Calculated properties

Task: estimate the PBE+D3(BJ) result for a 2D form of Hf2ZrSe5Te (Cm) (layer number N = 1) (remark: doubtful).
Answer: electronic DOS in a window of about ±0.2 eV centered on the Fermi energy 0.111 states/eV per atom